Computed values

* Sc₃Pd₂Cu(110) surface [P4/mmm, #123], 9.2 Å slab: TM calculated band gap 0.00 eV
* LiCaSb [Pnma], (001) surface, 12.3 Å film: r2SCAN calculated band gap 1.23 eV
* europium(II) molybdate(001) surface [I4₁/a, #88], 5.8 Å slab: HSE06 calculated band gap 1.27 eV
* Zr₂Ta₃NbN₂ [P4mm, #99]: PBEsol+DMFT calculated band gap 0.00 eV
* V₂Ru₃Ge₂(112̄0) surface [R3m, #160], 10.4 Å slab: r2SCAN+SOC calculated band gap 0.00 eV
* Ag₂ZnF₅(001) surface [Cmcm, #63], 10.6 Å slab: HISS calculated band gap 0.00 eV
* Cr₃N₂, thin film exposing the (0001) face, ≈7 Å thick, N → C substitution at the outermost N sites: HSE03 calculated band gap 0.00 eV
* ScRhPtIn(100) surface [I4̄m2, #119], 6.4 Å slab: optB88-vdW calculated band gap 0.00 eV
* trilithium niobate(100) surface [I4/mmm, #139], 10.2 Å slab: PBEsol calculated band gap 1.45 eV
* Rh₄Al(110) surface [I4/m, #87], 4.2 Å slab: HISS calculated band gap 0.00 eV
* La₂YIn₃SeS₅ [Cm, #8]: r2SCAN calculated band gap 1.60 eV
* RaMg₂S₃(010) surface [Immm, #71], 10.4 Å slab: HISS calculated band gap 3.69 eV
* Mg8Ag6AlGa [I4/mmm]: HSE06 calculated band gap 0.00 eV
* SrNiSe2 [Cmcm]: mBEEF calculated band gap 0.15 eV
* BaPdSn(110) surface [P2₁3, #198], 10.0 Å slab: AM05 calculated band gap 0.00 eV
* Bi₃SbS₂Se₄ [Pm, #6]: HSE06+D3(BJ) calculated band gap 1.02 eV
* Al₄TeS₃ [Pm3̄m, #221]: MS2 calculated band gap 0.00 eV
* Cs₂AgCl(001) surface [Cmcm, #63], 19.5 Å slab: AM05 calculated band gap 0.00 eV
* Mg8Ag6Sn, (10-11) film, about 13 Å thick (on the ordered crystal's own axes), with Li for the outermost Ag: HSE06 calculated band gap 0.00 eV
* Li₂SnS₃ [Cmc2₁, #36]: HSE06 calculated band gap 3.33 eV; vs observed: Li2SnS3 (monoclinic, C2/c): band gap 2.38 eV
* CdZnTe₂(110) surface [Pmc2₁, #26], 7.7 Å slab: SOGGA calculated band gap 1.58 eV
* Cs₃Au₂Br(110) surface [P4/mmm, #123], 8.9 Å slab: HSE06 calculated band gap 2.38 eV
* Ir₂CoAl, thin film exposing the (112̄0) face, slab thickness of about 8 Å: HSE06 calculated band gap 0.00 eV
* Nb₃V₄Sn₂(112̄0) surface [P3̄m1, #164], 4.5 Å slab: HSE06 calculated band gap 0.00 eV
* Ta6Mo, (10-11) film, about 8 Å thick ({653} on the underlying cubic axes), with V for the outermost Ta: HSE12s calculated band gap 0.00 eV
* CsLiI₂(001) surface [P4/nmm, #129], 10.5 Å slab: HSE06 calculated band gap 4.49 eV
* TaNb₂WS₈ [Pmm2, #25]: HSE06+D3(BJ) calculated band gap 0.00 eV
* Ta₂MoWIr₆Co₆ [Imm2, #44]: HSE06 calculated band gap 0.00 eV
* potassium hexabromoiridate(001) surface [C2/m, #12], 11.9 Å slab: HSE06 (remark: doubtful) calculated band gap 0.93 eV
* W₄S₃Te₅ [Cm, #8]: r2SCAN+rVV10 calculated band gap 0.73 eV
* InGaWO₆(100) surface [P4̄2₁m, #113], 7.0 Å slab: mBEEF (remark: doubtful: the cells may differ in a second way, such as a distortion that only some of them made, so their differences needn't come from the stated change) calculated band gap 2.83 eV
* Pt₃Cu₇ [C2/m, #12]: HSE06 calculated band gap 0.00 eV